Calculated properties

DFT-HSE06 predicts that the (001) surface of KCN (space group Pmmn) (5.3 Å film) has a theoretical band gap E<sub>g</sub> of 6.56 eV.
DFT-HSE06 gives the (11-20) surface of Li2PbF6 (space group P-31m) (7.6 Å film) a theoretical band gap E<sub>g</sub> of 2.10 eV.
DFT (LDA) predicts that AgBaCuSSe (space group C2/m) has a theoretical band gap E<sub>g</sub> of 0.80 eV.
DFT (LDA) predicts that MoTi<sub>5</sub> (110) (space group P-1) (10.5 Å thick) has a theoretical band gap E<sub>g</sub> of 0.00 eV.
HISS gives Zr6FeCo5 (space group Cmmm) a theoretical band gap E<sub>g</sub> of 0.00 eV.
DFT-HSE06 predicts that NbS<sub>8</sub>Ta<sub>3</sub> (space group Immm) has a theoretical band gap E<sub>g</sub> of 0.00 eV.
HSE03 predicts that IrO<sub>4</sub>Rb<sub>4</sub> (010) (space group C2/m) (9.7 Å thick) has a theoretical band gap E<sub>g</sub> of 1.24 eV.
HSE06+D3 predicts that a sheet of CdI2-type VBr2 (space group P-3m1) (4 layers) (remark: not the ground state) has a theoretical band gap E<sub>g</sub> of 3.87 eV.